First-principles data

Formula & Case & Functional & Remark & d(V–N) to the closest N atom [Å] & V–N distance (2nd to 4th nearest N atoms) [Å] \\
\hline
hexagonal indium(III) nitride & vanadium substituting for In, in the q = +2 charge state & PBEsol & from a small supercell, whose images affect the defect strongly & 1.84 & 1.87 \\